Hg$_{2}$SnGeSb$_{4}$ (I-4)
functional: r2SCAN
minimum optical phonon frequency ω$_{min}$ at the Γ point (imaginary modes negative): 20.09 1/cm

Rb$_{2}$Ca$_{2}$SbBi (P4mm), on the lattice of K2Ca2SbBi
functional: r2SCAN
minimum optical phonon frequency ω$_{min}$ at the Γ point (imaginary modes negative): 49.88 1/cm
one-third of the trace of the high-frequency dielectric tensor: 5.737
mean long-wavelength refractive index: 2.395